First-principles data

compound, space group, system, theory, ΔH_sol(Ag on Mo site) [eV], solution energy of Ag on the Mo site at saturation [eV], change in supercell volume on replacing one molybdenum atom with silver [Å³]
Mo₂C, #162, isolated Ag solute atom, r2SCAN meta-GGA, 2.49, 2.49, 3.0